First-principles data

At the LDA level, Mo3VSe4Te4 (P1) shows a density of states N(E) averaged over approximately EF ± 0.4 eV of 0.460 states/eV per atom and a largest local spin magnetic moment μ_spin of 0.002 μB.
According to r²SCAN+D3(BJ), a neutral In monovacancy (11-fold site) in CuIn2 intermetallic (#142) (supercell size: 24 atoms) has a density of states N(E) averaged over approximately EF ± 0.4 eV of 0.315 states/eV per atom.
According to SCAN, substitutional Cr on the Hf site in hexagonal hafnium diboride (sublattice concentration 1/8) (remark: doubtful) has a density of states N(E) averaged over approximately EF ± 0.4 eV of 0.204 states/eV per atom, a total spin moment ms of the cell of 0.001 μB and a largest local spin magnetic moment μ_spin of 0.001 μB.
At the PBEsol level, Ca2Cu4PSi3 (#99) shows a density of states N(E) averaged over approximately EF ± 0.4 eV of 0.259 states/eV per atom.
At the PBEsol level, a neutral N monovacancy (site 7 of 8) in hafnium tantalum niobium nitride HfTa2Nb5N8 (#1) (supercell size: 32 atoms) (remark: doubtful: it relaxed to a cell whose proportions differ from the given one's by over 8%) shows a density of states N(E) averaged over approximately EF ± 0.4 eV of 0.373 states/eV per atom.
According to r²SCAN+rVV10, neutral antisite Mn on the Ge sublattice in Ge2Mn6P (#189) (supercell size: 27 atoms) has a density of states N(E) averaged over approximately EF ± 0.4 eV of 0.435 states/eV per atom, a spin polarisation in the vicinity of the Fermi level of -44.25 %, a total spin moment ms of the cell of 58.92 μB and a largest local spin magnetic moment μ_spin of 3.878 μB.
At the PBEsol level, Zn substituting for Al in Sc2AlN (P63/mmc) (1 in 8) shows a density of states N(E) averaged over approximately EF ± 0.4 eV of 0.615 states/eV per atom.
At the r²SCAN+D4 level, the gold indium antimonide Au3In4Sb2 (#156) shows a density of states N(E) averaged over approximately EF ± 0.4 eV of 0.328 states/eV per atom.
According to r²SCAN+SOC, Pt substituting for Rh in Ir4Rh (C2/m) (1 in 6) has a density of states N(E) averaged over approximately EF ± 0.4 eV of 0.971 states/eV per atom.
At the HSE06 level, substitutional Sn on the Ti site in titanium palladium telluride TiPdTe4 (#164) (sublattice concentration 1/4) shows a density of states N(E) averaged over approximately EF ± 0.4 eV of 0.266 states/eV per atom.
At the vdW-DF2 level, a neutral Sb monovacancy (site 1 of 2) in SSb3Y4 (#65) (supercell size: 32 atoms) shows a density of states N(E) averaged over approximately EF ± 0.4 eV of 0.389 states/eV per atom.
At the rev-vdW-DF2 level, tungsten digermanide (WGe2) (#139) shows a density of states N(E) averaged over approximately EF ± 0.4 eV of 0.301 states/eV per atom.
At the rMGGAC level, substitutional C on the N site (site 2 of 2) in hafnium chromium nitride Hf4CrN3 (#194) (x_C = 16.7%) shows a density of states N(E) averaged over approximately EF ± 0.4 eV of 0.321 states/eV per atom, a spin polarisation in the vicinity of the Fermi level of 28.65 % and a largest local spin magnetic moment μ_spin of 3.052 μB.
According to vdW-DF-C09, La9Ru4In5 intermetallic (#139) has a density of states N(E) averaged over approximately EF ± 0.4 eV of 0.773 states/eV per atom.
According to PBEsol, a neutral O monovacancy in Cd2OTe (#122) (supercell size: 32 atoms) has a density of states N(E) averaged over approximately EF ± 0.4 eV of 0.099 states/eV per atom.
At the PBEsol level, Fe6Ga intermetallic (#12) shows a density of states N(E) averaged over approximately EF ± 0.4 eV of 0.947 states/eV per atom, a spin polarisation in the vicinity of the Fermi level of 6.12 % and a largest local spin magnetic moment μ_spin of 2.280 μB.
According to PBEsol, a neutral Hf-on-In antisite (next to 4 Hf, 4 In and 4 Sc) in Sc2HfIn3 (P4/mmm) (24-atom cell) has a density of states N(E) averaged over approximately EF ± 0.4 eV of 0.880 states/eV per atom.
At the HSE06 level, the niobium molybdenum carbide Nb2Mo16C9 (#12) (closely spaced impurity pair) shows a density of states N(E) averaged over approximately EF ± 0.4 eV of 0.465 states/eV per atom.
At the HSE06 level, La4PSb3 (Cmmm) shows a density of states N(E) averaged over approximately EF ± 0.4 eV of 0.097 states/eV per atom.
At the r2SCAN level, substitutional Ga on the Co site (next to 12 Co) in Co7Al intermetallic (#225) (sublattice concentration 1/28) shows a density of states N(E) averaged over approximately EF ± 0.4 eV of 0.663 states/eV per atom, a spin polarisation in the vicinity of the Fermi level of -56.56 % and a largest local spin magnetic moment μ_spin of 1.918 μB.
At the PBEsol level, a neutral Cu monovacancy in Sr3Rh7Cu2 intermetallic (#12) (supercell size: 36 atoms) shows a density of states N(E) averaged over approximately EF ± 0.4 eV of 1.190 states/eV per atom.
According to r²SCAN-L, a neutral La vacancy in MgLaSn6 (P4/mmm) (32-atom cell) has a density of states N(E) averaged over approximately EF ± 0.4 eV of 0.474 states/eV per atom.
At the HSE06 level, HfCuSn intermetallic (#157) shows a density of states N(E) averaged over approximately EF ± 0.4 eV of 0.338 states/eV per atom.
According to HSE06, substitutional Hg on the Au site in palladium gold bismuth antimonide Pd3AuBi6Sb2 (#148) (sublattice concentration 1/4) has a density of states N(E) averaged over approximately EF ± 0.4 eV of 0.381 states/eV per atom.
According to PBEsol, a neutral N monovacancy in AlInNSb (#156) (supercell size: 36 atoms) has a density of states N(E) averaged over approximately EF ± 0.4 eV of 0.238 states/eV per atom.
According to PBEsol, the tantalum molybdenum boride TaMo2B2 (#127) has a density of states N(E) averaged over approximately EF ± 0.4 eV of 0.469 states/eV per atom.
According to HISS, a neutral Cu vacancy (site 1 of 2) in MnAuCu6 (P-6m2) (24-atom cell) (remark: not the ground state) has a density of states N(E) averaged over approximately EF ± 0.4 eV of 0.256 states/eV per atom, a spin polarisation in the vicinity of the Fermi level of -2.36 %, a total spin moment ms of the cell of 13.94 μB and a largest local spin magnetic moment μ_spin of 4.534 μB.
According to HSE06, Ti3Ta2NbRu6 intermetallic (#164) has a density of states N(E) averaged over approximately EF ± 0.4 eV of 0.723 states/eV per atom.
At the LDA level, a neutral In vacancy in InGaNAs (Pmm2) (32-atom cell) shows a density of states N(E) averaged over approximately EF ± 0.4 eV of 0.133 states/eV per atom.
According to LDA, the tantalum tungsten molybdenum nitride TaWMo3N5 (#156) has a density of states N(E) averaged over approximately EF ± 0.4 eV of 0.504 states/eV per atom.
At the optB88-vdW level, Hf2PSe2 (#166) shows a density of states N(E) averaged over approximately EF ± 0.4 eV of 0.291 states/eV per atom.
According to AM05, a neutral As self-interstitial in As2C2MnTi3 (#156) (supercell size: 32 atoms) has a density of states N(E) averaged over approximately EF ± 0.4 eV of 0.463 states/eV per atom, a spin polarisation in the vicinity of the Fermi level of -9.56 %, a total spin moment ms of the cell of 6.312 μB and a largest local spin magnetic moment μ_spin of 1.962 μB.